Computed values

gas-phase dissociative ionization e⁻ + ZrH(vinyl)3 → ZrH(vinyl)2 + C2H3⁺ + 2 e⁻ by CCSD(T)//ωB97X-D3(BJ) (remark: not checked against measurements) => 0 K thermochemical threshold energy 12.12 eV
the gas-phase dissociative electron attachment e⁻ + WF4(NH2) → WF4 + NH2⁻ by CCSD(T)//ωB97X-D3(BJ) (remark: not checked against measurements) => 0 K thermochemical threshold energy 2.82 eV
the gas-phase dissociative electron attachment e⁻ + CuCl(NH3) → Cu(NH3)⁻ (as loosely held pieces) + Cl by r2SCAN-D4//ωB97X-D3(BJ) (remark: not checked against measurements) => 0 K thermochemical threshold energy 4.23 eV
gas-phase dissociative electron attachment e⁻ + Sb(SMe)3 → Sb(SMe)2⁻ + SMe by CCSD(T)//ωB97X-D3(BJ) (remark: not checked against measurements) => 0 K thermochemical threshold energy 0.61 eV
the gas-phase dissociative electron attachment e⁻ + BMe3(OMe2) → BMe2(OMe2) + CH3⁻ by PBE0-D3(BJ)//ωB97X-D3(BJ) (remark: not checked against measurements) => 0 K thermochemical threshold energy 4.12 eV
gas-phase ion-pair formation e⁻ + NbCl4(OtBu) → NbCl4⁻ + OtBu⁺ (rearranged) + e⁻ by r2SCAN-D4//ωB97X-D3(BJ) (remark: not checked against measurements) => 0 K thermochemical threshold energy 6.97 eV
the gas-phase dissociative electron attachment e⁻ + TiCl4(py) → TiCl3(py) + Cl⁻, py: pyridine by PBE0-D3(BJ)//ωB97X-D3(BJ) (remark: not checked against measurements) => 0 K thermochemical threshold energy -0.51 eV
gas-phase dissociative ionization e⁻ + GeH2(NMe2)2 → GeH2(NMe2) + NMe2⁺ (rearranged) + 2 e⁻ by B2GP-PLYP-D3(BJ)//ωB97X-D3(BJ) (remark: not checked against measurements) => 0 K thermochemical threshold energy 8.76 eV
dissociative ionization of gaseous MoCl4Br into MoCl3Br + Cl⁺ + 2 e⁻ by electron impact by CCSD(T)//ωB97X-D3(BJ) (remark: not checked against measurements; some of this molecule's thresholds have a large triples correction) => 0 K thermochemical threshold energy 14.76 eV
the gas-phase dissociative ionization e⁻ + GaBr3(SMe2) → GaBr3 + Me2S⁺ + 2 e⁻ by CCSD(T)//ωB97X-D3(BJ) (remark: not checked against measurements) => 0 K thermochemical threshold energy 9.76 eV
gas-phase dissociative electron attachment e⁻ + InCp3 → InCp2 + Cp⁻ by r2SCAN-D4//ωB97X-D3(BJ) (remark: not checked against measurements) => 0 K thermochemical threshold energy 0.22 eV
gas-phase dissociative attachment (e + Mn(CF3)(CO)5 → CO + Mn(CF3)(CO)4⁻) by PBE0-D3(BJ)//ωB97X-D3(BJ) (remark: not checked against measurements) => 0 K thermochemical threshold energy -1.06 eV
gas-phase dissociative ionization e⁻ + SbH2(NEt2) → SbH2 + NEt2⁺ (rearranged) + 2 e⁻ by CCSD(T)//ωB97X-D3(BJ) (remark: not checked against measurements) => 0 K thermochemical threshold energy 7.15 eV
gas-phase dissociative electron attachment e⁻ + Se(NHMe)(NEtMe) → Se(NEtMe) + NHMe⁻ by r2SCAN-D4//ωB97X-D3(BJ) (remark: not checked against measurements) => 0 K thermochemical threshold energy 1.51 eV
the gas-phase dissociative electron attachment e⁻ + SbMe2(OiPr) → SbMe(OiPr)⁻ + CH3 by B2GP-PLYP-D3(BJ)//ωB97X-D3(BJ) (remark: not checked against measurements) => 0 K thermochemical threshold energy 1.48 eV
the gas-phase ion-pair formation e⁻ + Ni(MeCp)H → NiH⁺ + MeCp⁻ + e⁻ by CCSD(T)//ωB97X-D3(BJ) (remark: not checked against measurements) => 0 K thermochemical threshold energy 10.05 eV
gas-phase ion-pair formation e⁻ + SeH(hmds) → SeH⁻ + hmds⁺ (rearranged) + e⁻, hmds: bis(trimethylsilyl)amido by PBE0-D3(BJ)//ωB97X-D3(BJ) (remark: not checked against measurements) => 0 K thermochemical threshold energy 6.04 eV
gas-phase dissociative ionization e⁻ + MoO(NMe2)2 → MoO(NMe2) + NMe2⁺ (rearranged) + 2 e⁻ by PBE0-D3(BJ)//ωB97X-D3(BJ) (remark: not checked against measurements) => 0 K thermochemical threshold energy 8.94 eV
gas-phase EI fragmentation PCl2(NiPr2) + e⁻ → [PCl(NiPr2)]⁺ + Cl + 2e⁻ by ωB97M-V//ωB97X-D3(BJ) (remark: not checked against measurements) => 0 K thermochemical threshold energy 9.88 eV
the gas-phase dissociative ionization e⁻ + VH(NHMe)3 → V(NHMe)3 + H⁺ + 2 e⁻ by r2SCAN-D4//ωB97X-D3(BJ) (remark: not checked against measurements) => 0 K thermochemical threshold energy 16.18 eV
gas-phase dissociative electron attachment e⁻ + PMe2(OiPr) → PMe2⁻ + OiPr by CCSD(T)//ωB97X-D3(BJ) (remark: not checked against measurements) => 0 K thermochemical threshold energy 3.12 eV
gas-phase dissociative ionization e⁻ + AsH(NEtMe)2 → AsH(NEtMe)⁺ + NEtMe + 2 e⁻ by r2SCAN-D4//ωB97X-D3(BJ) (remark: not checked against measurements) => 0 K thermochemical threshold energy 8.67 eV
gas-phase dissociative electron attachment e⁻ + SiPhF2 → SiPhF + F⁻ by CCSD(T)//ωB97X-D3(BJ) (remark: not checked against measurements) => 0 K thermochemical threshold energy 1.68 eV
gas-phase dissociative ionization e⁻ + LaCl2(OtBu) → LaCl2⁺ + OtBu + 2 e⁻ by r2SCAN-D4//ωB97X-D3(BJ) (remark: not checked against measurements) => 0 K thermochemical threshold energy 10.79 eV